Simulation summary

[r²SCAN+rVV10 + harmonic transition-state theory on rescaled r²SCAN geometries and vibrations] nickel monoaluminide (space group Pm-3m), migration of the helium interstitial (remark: not checked against measurements; rough, as the barrier is comparable to kT; most of the impurity would be trapped at vacancies, so a measured diffusivity would be lower): log₁₀ D (D in m²/s) at 100 °C = -7.3, log₁₀ D (D in m²/s) at 400 °C = -7.1, log₁₀ D (D in m²/s) at 800 °C = -7.0, effective activation energy of diffusivity, −k_B d(ln D)/d(1/T), at 400 °C = 0.04 eV, common logarithm of the diffusion frequency factor D₀ in m²/s at 400 °C = -6.8
[HSE06 on r²SCAN geometries] a-InGaZnO (In:Ga:Zn = 1:4:1), O atom (bonded to 3 Ga; 2.77 Å from the defect) at an O vacancy (charge 0; the missing O was bonded to 1 In and 3 Ga; nearest metals Ga at 1.5 Å, Ga at 2.0 Å, Ga at 2.4 Å, In at 2.5 Å and Ga at 3.2 Å) (remark: such values missed their lab check; a learned potential made the glass): ¹⁷O C_Q = 5.40 MHz
[r²SCAN+rVV10//rev-vdW-DF2] Mo(CH2CHCHCH2)3* dissociation to Mo(CH2CHCHCH2)2(CH2CHCHCH)* + H* on CH2CHCHCH2/Mo(110) with 1.7 CH2CHCHCH2 species/nm², 1.75 nm² cell (remark: the same calculation in rev-vdW-DF2 missed its lab check on clean surfaces' barriers; any barrier to entering the layer is left out): transition-state level on the energy profile, with the gas-phase reactant as zero = -4.22 eV
[r²SCAN+rVV10] trimethylsilylated α-cristobalite SiO2(101) (2.4 OSiMe3/nm², 2.4 OH/nm²), C atom (in a molecule with no bond to the surface; bonded to 3 H and N; one of 4 alike) of intact adsorbed Mo(NtBu)2(NMe2)2, coverage 0.61 per nm² (remark: one of several forms of this termination): smallest bonded C–H distance = 1.09 Å, longest C-H bond distance = 1.10 Å, r(C-N) = 1.45 Å, height h above the top non-H atom of the adsorbate-free slab = 0.5 Å
[PBEsol on rescaled r²SCAN geometries] AlSc (space group Pm-3m), freestanding 0.72-nm-thick (110)-oriented thin film, 3 atomic layers (remark: this method missed its lab check on elements' work functions): work function = 4.00 eV
[CCSD(T) with a fixed core hole on r²SCAN+rVV10 geometries] gaseous butanethiol (BuSH), S atom (bonded to H and C), isolated molecule: ΔBE(S 2p3/2) vs. gas-phase H2S (reference S bonded to 2 H) = -1.05 eV
[HSE06 on r²SCAN geometries] a-InGaZnO (In:Ga:Zn = 1:2:1), H atom (neighbours Ga at 1.56 Å (which has 3 O), Zn at 2.21 Å (3 O); nearest O at 2.59 and 2.72 Å) at interstitial H (charge -1; as H on metal; nearest metals Ga at 1.6 Å, Zn at 2.2 Å, Zn at 2.6 Å, Ga at 3.1 Å and Ga at 3.2 Å) (remark: such values missed their lab check, which had only other elements; a learned potential made the glass; usually not the lowest form at this charge; includes a lasting rearrangement of the glass): C_Q(²H) = 0.073 MHz, EFG asymmetry parameter η = 0.17
[r²SCAN+rVV10//rev-vdW-DF2] reaction 3/2 [RhCl(CO)2]2(g) + 11/6 Si3H8(g) → Rh3Si4(s) + 3/2 SiCl2(g) + 6 CO(g) + 22/3 H2(g) (remark: this method missed its lab check, putting depositions too far uphill): electronic energy change of the reaction, ΔE = -0.66 eV